monoclinic Sc2AgGa2 [C2/m, No. 12], (010) surface, d_slab = 4.2 Å / r2SCAN+SOC / density of states within about 0.2 eV of the Fermi level: 1.011 states/eV per atom
tetragonal CaIrSn [P4/nmm, No. 129], (100) surface, d_slab = 4.4 Å / WC / density of states within about 0.2 eV of the Fermi level: 0.879 states/eV per atom
tetragonal Sr2Pd2Ag [P4/mbm, No. 127], (100) surface, d_slab = 11.1 Å / DFT-LDA / density of states within about 0.2 eV of the Fermi level: 0.389 states/eV per atom
tetragonal Ti3Ni2 [P4/mmm, No. 123], (110) surface, d_slab = 8.4 Å / HSE06 hybrid DFT / density of states within about 0.2 eV of the Fermi level: 0.483 states/eV per atom
ThCr2Si2-type NpFe2Ge2 / TASK / density of states within about 0.2 eV of the Fermi level: 1.093 states/eV per atom / spin polarisation near the Fermi level: 30.71 % / largest spin moment on one atom: 3.864 μB
rhombohedral EuOF / DFT (PBEsol) / density of states within about 0.2 eV of the Fermi level: 1.570 states/eV per atom / spin polarisation near the Fermi level: 100 % / largest spin moment on one atom: 6.021 μB
WMo [Fd-3m] / r2SCAN meta-GGA (remark: doubtful) / density of states within about 0.2 eV of the Fermi level: 0.455 states/eV per atom / mean Fermi velocity: 5.510 10⁵ m/s
tetragonal SrRhPdP2 [I-4m2, No. 119], (100) surface, d_slab = 8.3 Å / OFR2 / density of states within about 0.2 eV of the Fermi level: 0.488 states/eV per atom